monoclinic Ca2VNi2 [C2/m] by DFT-LDA (remark: doubtful: it includes the strain energy of another functional's geometry) -> enthalpy of formation 0.08 eV atom⁻¹
trigonal TaRuVN3 [P3] by MS2 (remark: doubtful: it includes the strain energy of another functional's geometry) -> enthalpy of formation -0.52 eV atom⁻¹
orthorhombic AgAuO2 [Pmmm], lattice fixed to that of AgCuO2 by HSE -> computed band gap 0.00 eV
rhombohedral Pt3S2 [R32] by MACE-MPA-0 (machine-learned potential) -> lowest optical phonon frequency at Γ (imaginary shown as negative) 63.77 1/cm